Calculated properties

- Pnma Co2Si(001)/Cmc2_1 K2S3(100): r2SCAN+rVV10 smallest cross-interface atomic separation 2.14 Å, interface dipole (ID) 0.00734 eV
- I-42d ZnGeAs2(100)/Cmc2_1 SrBi2Ta2O9(100): r2SCAN+rVV10 smallest cross-interface atomic separation 1.82 Å, interface dipole (ID) -0.622 eV
- Fm-3m Au(100)/Pnma AlO2H(100): r2SCAN+rVV10 smallest cross-interface atomic separation 2.46 Å, interface dipole (ID) 0.814 eV
- Fm-3m Au(111)/Fm-3m K2S(111): r2SCAN+rVV10 smallest cross-interface atomic separation 3.14 Å, interface dipole (ID) 2.01 eV
- Fd-3m Bi2Ir2O7(100) on Pnna GeAsSe(001): r2SCAN+rVV10 smallest cross-interface atomic separation 2.45 Å, interface dipole (ID) -0.422 eV
- Fm-3m TiN(100)/Pmn2_1 Te2SO7(010): r2SCAN+rVV10 smallest cross-interface atomic separation 1.99 Å, interface dipole (ID) -3.84 eV
- Fm-3m NdTe(100)/Fd-3m Y2Ti2O7(100): r2SCAN+rVV10 smallest cross-interface atomic separation 2.18 Å, interface dipole (ID) -1.73 eV
- Fd-3m ZrMo2(110)/Fm-3m GeTe(110): r2SCAN+rVV10 smallest cross-interface atomic separation 2.41 Å, interface dipole (ID) -0.798 eV
- P6_3/mmc NiAs(10-11)/R-3m NaScO2(0001): r2SCAN+rVV10 smallest cross-interface atomic separation 1.86 Å, interface dipole (ID) 3.90 eV
- Cmcm CaAg(001)/P6_3/m Si3N4(10-10): r2SCAN+rVV10 smallest cross-interface atomic separation 2.34 Å, interface dipole (ID) -2.25 eV
- P6_3/mmc ZrNi3(10-11)/F-43m BAs(110): r2SCAN+rVV10 smallest cross-interface atomic separation 1.89 Å, interface dipole (ID) -0.295 eV
- P-6m2 MoC(10-10)/R-3 MgPSe3(0001), coincidence cell 2: r2SCAN+rVV10 smallest cross-interface atomic separation 1.79 Å, interface dipole (ID) 0.661 eV
- Pm-3m ScAl3(111)/I-42m Ag2BaGeS4(001): r2SCAN+rVV10 smallest cross-interface atomic separation 2.29 Å, interface dipole (ID) -0.358 eV
- Fm-3m PrH2(111)/I-42d CaGeN2(110): r2SCAN+rVV10 smallest cross-interface atomic separation 2.27 Å, interface dipole (ID) -0.441 eV
- Fm-3m NbN(100) on P4/nmm SrHCl(001): r2SCAN+rVV10 smallest cross-interface atomic separation 2.99 Å, interface dipole (ID) 0.0979 eV
- Pm-3m PrMg(100)/P4_2/nmc ZrO2(001): r2SCAN+rVV10 smallest cross-interface atomic separation 2.28 Å, interface dipole (ID) -1.24 eV